Computed values

Task: estimate the HSE06 result for a vacancy–W defect pair (V_O–W_Hf) in m-HfO2 (charge +1, spin 1/2, on the O site with 4 Hf at a mean 2.20 Å, about C1 symmetry, nucleus: Hf with 7 O at 2.03 to 2.25 Å, 3.34 Å from the atom with the most spin) (remark: hardly checked against measurements for such a metal; the isotropic part lacks core polarization).
Answer: isotropic hyperfine coupling constant of ¹⁷⁷Hf 11.5 MHz and ¹⁷⁷Hf anisotropic hyperfine parameter b (A∥ = a + 2b) 0.51 MHz